Computed values

H3PO4-assisted hydrolysis of the Si–O bond in the SiO2 cluster model Si(OH)2F-OSi(OH)3 in aqueous solution, 1 M etchant, 3 more waters treated explicitly, associative channel, distinct from the lowest-lying path found; ωB97M-V/SMD//B3LYP-D4 (remark: this method missed its lab check); Δ‡G at 25 °C (greatest increase from the reactants or any preceding local minimum): 62.7 kJ/mol
CoAl (#221), suspended (111)-oriented film, 1.22 nm in thickness,, 15-atomic-layer slab, Al termination on both surfaces, 300 K, current ∥ [1-21]; PBEsol (remark: not checked against measurements); ballistic Landauer conductance per width: 8.19 G₀/nm; ballistic electrical conductance divided by cross-section area: 0.519 ×10¹⁵ S/m²; Sharvin conductance per unit area relative to the bulk value: 1.16; σ/σ_bulk in the constant relaxation time approximation with τ = τ_bulk: 0.967
reaction Ta((CH3)3CN)(N(CH3)2)* → Ta((CH3)3CN)* + N(CH3)2* on Si-terminated TaSi2(10-12); r²SCAN+rVV10//rev-vdW-DF2 (remark: the same calculation in rev-vdW-DF2 missed its lab check; the barrier may be too low, as DFT didn't follow the whole path); reaction barrier measured from the adsorbed reactant: 1.19 eV
TS2 structure on the In–Sb cleavage pathway of InCl2(H2O)-SbH2 (a molecular model of InSb) reacting with H3PO4 in water, 3 further explicit waters, etchant at 1 mol/L, a path on which the metal first binds the new group; at this point: 2 H transfers; B3LYP-D4/C-PCM; indium–antimony separation along the bond to the leaving group: 2.762 Å; magnitude of the imaginary wavenumber: 422 1/cm
TaNiP (#62), r2SCAN cell and atomic positions, with c > a > b; r²SCAN + Boltzmann transport with a constant relaxation time (remark: this method missed its lab check on Hall coefficients for a constant mean free path); ordinary low-field Hall coefficient RH for B ∥ a at 295 K (negative for electrons): 7.23 ×10⁻¹⁰ m³/C; ordinary Hall coefficient R0 at 295 K in a weak field parallel to b (negative for electron-like carriers): 28.4 ×10⁻¹⁰ m³/C; ordinary weak-field Hall coefficient at 295 K with the field along the c axis (negative for electron-like carriers): -18.1 ×10⁻¹⁰ m³/C; directional mean of the ordinary Hall coefficient for ωcτ ≪ 1 at 295 K (RH < 0 for electrons): 5.84 ×10⁻¹⁰ m³/C
hydrogenated amorphous silicon nitride (SiN:H) with 20% H (modelled as Si44N62H26), reaction Si-H + HF → Si-F + H2 of one molecule with one Si-H bond, at one 1.48 Å bond picked for a low transition state, with the attacked Si bonded to H at 1.48, N at 1.69, N at 1.72 and N at 1.78 Å, and the leaving H to 1 Si; r²SCAN+rVV10 (remark: barely checked against measurements; the glass is a bond-switching model; other bonds change too; probably about 0.2 eV too low, to judge by coupled cluster on molecules); E(TS) − E(free molecule) − E(empty glass): 0.41 eV; barrier to reaction from the molecule's energetically most favourable state beside the bond: 1.27 eV
amorphous TiO2 surface with an OH density of 4.1 nm⁻², reaction O-H* + Ru(PhEt)(Et-chd) → O-Ru(Et-chd)(PhEt·H)* (Ru(PhEt)(Et-chd) = (1-ethyl-1,4-cyclohexadiene)(ethylbenzene)ruthenium), at a gas pressure of 10 Pa, in a 1.46 nm² simulation cell; transition-state theory on HSE06-D3(BJ)//r²SCAN+rVV10 (remark: r2SCAN+rVV10 missed its lab check on sticking probabilities; a higher saddle may lie on the way; a lower path may exist; crowded by its periodic images; one patch of a glass that a learned potential made; the saddle covers only part of the step; with estimated vibrations); log10 of the forward rate constant from the adsorbed state (s⁻¹) at 250 °C: -1.6
SiF3-OB(OH)2(aq), initial state, bond at the dash not yet attacked; ωB97M-V/SMD//B3LYP-D4; Wiberg index of the scissile Si–O bond to the leaving group: 0.75; IAO charge on the central Si atom: 2.17 e; intrinsic atomic orbital (IAO) charge of the departing oxygen: -0.89 e; HOMO energy: -12.099 eV; E(LUMO) (may correspond to a diffuse state): 0.491 eV
gas-phase reaction Re(CF3)(CO)5 → Re(CF3)(CO)4 + CO; CCSD(T)//PBE0-D3(BJ) (remark: not checked against measurements); BDE_298: 167.6 kJ/mol
otherwise H-passivated Si(001)-2×1 surface, reaction NH3(g) → NH2* + H* (dissociative adsorption; NH2 goes to the Si atom and H to the Ge atom) at the two atoms of one dimer (bare Si and bare Ge), 2.36 nm² slab cell; ωB97M-V//r²SCAN+rVV10 (remark: not checked against measurements); adsorption energy before reaction (negative if bound): -1.55 eV; product energy referenced to the separated reactants: -2.21 eV
amorphous In-Ga-Zn-O (In:Ga:Zn = 1:1:4), O atom (bonded to 1 Ga and 2 Zn; 3.70 Å from the defect) at an O vacancy (charge 0; the missing O was bonded to 1 Ga and 2 Zn; nearest metals Zn at 1.5 Å, Ga at 1.6 Å, Zn at 1.8 Å, Zn at 3.4 Å and In at 3.6 Å); HSE06 on r²SCAN geometries (remark: such values missed their lab check; a learned potential made the glass); ¹⁷O QCC (C_Q): 4.36 MHz
Mg2Ga (#190), r2SCAN lattice parameters and atomic positions; PBEsol; ballistic conductance per unit area across the (0001) plane: 0.492 ×10¹⁵ S/m²; ballistic conductance per unit area across the (10-10) plane: 0.376 ×10¹⁵ S/m²; ballistic conductance per unit area across the (11-20) plane: 0.373 ×10¹⁵ S/m²; ballistic conductance per unit area across the (10-11) plane: 0.465 ×10¹⁵ S/m²
cubic TiC, substitutional nickel on the titanium site (Ni_Ti); RPBE (remark: not checked against measurements); V_rel: -2.7 Å^3; slope of the defect formation energy versus biaxial strain in the (001) plane (tensile positive): 60 meV/%; strain derivative of the defect formation energy under uniaxial tension along [100]: 24 meV/%
reaction CO* → C* + O* on Si-terminated tetragonal MoSi2(112); rev-vdW-DF2 (remark: not checked against measurements; the surface itself rearranges); reaction energy with each species adsorbed separately: -0.61 eV
the gas-phase dissociative electron attachment e⁻ + HfCl2(OH)2 → HfCl2(OH) + OH⁻; ωB97M-V//ωB97X-D3(BJ) (remark: not checked against measurements); thermochemical onset at 0 K: 4.04 eV
initially bare InP(110), after adsorbing 0.7 HBr per nm², removal of one surface atom as InBr(g), 1.47 nm² cell; r²SCAN+rVV10 (remark: not checked against measurements; an upper bound); lowest removal energy found among the sites, with any ligands supplied by the surface: 2.98 eV
1,5-cyclooctadiene (cod) adlayer on Rh(111), 1.57 nm² cell, cod: 1,5-cyclooctadiene; optB88-vdW//rev-vdW-DF2 (remark: not checked against measurements; the surface itself rearranges; at best metastable in rev-vdW-DF2; a forced packing, past saturation); average E_ads at 5.1 adsorbates/nm², negative for exothermic adsorption: 1.40 eV
an isolated pair of neutral Rh and Hf atoms, lowest electronic state found, relative to the separate atoms; scalar-relativistic CCSD(T) (remark: not checked against measurements; lacks spin-orbit coupling, which matters here; less sure, as one determinant describes the pair poorly); E_int at R = 1.2 Å: 75.18 eV
α-cristobalite SiO2(101) with 4.9 single silanols per nm², surface O atom (bonded to H and Si, and to Hf of the adsorbate; 0.1 Å above the adsorbate-free surface's top heavy atom) beside the adsorbed product of the step O-Hf(NEt2)3* + H → O-Hf(NEt2)2(NEtCHMe)* + H2 (earlier: Hf(NEt2)4 binds at O-H and loses NEt2 as HNEt2), coverage 0.61 per nm²; PBEsol ΔSCF on r²SCAN+rVV10 geometries (remark: its lab check passed, but had no case like this; the product may have lower forms); O 1s BE (vs. E_vac of the adsorbate-free surface, one-point calibration to experiment): 538.24 eV; O 1s relative binding energy (substrate line set to zero): 0.30 eV
the reaction SiHI* → SiH* + I* on Si-terminated C54-TiSi2(111); r²SCAN+rVV10//rev-vdW-DF2 (remark: not checked against measurements); reaction energy with each species adsorbed separately: -0.03 eV
isolated Ti⁰–Cr⁰ atom pair, pair potential normalized to the Coulomb repulsion of the bare nuclei, lowest electronic state obtained; scalar-relativistic r²SCAN (remark: not checked against measurements); V(r)/[Z₁Z₂e²/(4πε₀r)] at a separation of 0.5 Å: 0.0657; V(r)/[Z₁Z₂e²/(4πε₀r)] at a separation of 0.6 Å: 0.0417; V(r)/[Z₁Z₂e²/(4πε₀r)] at a separation of 0.7 Å: 0.0260
aqueous-phase [Ni(C2HO4)(H2O)5]+, octahedral, triplet, ligand bound by 1 carboxyl O, protonated at carboxyl O; ligand, in any protonation state: oxalate; ωB97M-V/SMD//B3LYP-D4 with 12 explicit outer waters; sum of IAO charges on the outer-shell water molecules: 0.34 e
α-Al2O3 (#167), substitutional chromium on the aluminum site (Cr_Al), spin state with total moment 2 μB for defect charge +1 and 3 μB for defect charge 0; r²SCAN (remark: this method missed its lab check); ε(+/0) − Ev: 1.10 eV; Ec − ε(+/0): 6.06 eV
HfO2, tetragonal, S.G. P42/nmc, 6.25% of cation sites occupied by Ce, -3% biaxial strain relative to the polar phase's (111) plane, lowest-energy orientation for this phase, one Hf30Ce2O64 SQS cell; LDA (remark: not checked against measurements; the tetragonal cell is distorted, and is tetragonal only on average); pseudocubic short-axis length: 5.089 Å; intermediate pseudocubic lattice constant: 5.096 Å; longest pseudocubic lattice parameter: 5.208 Å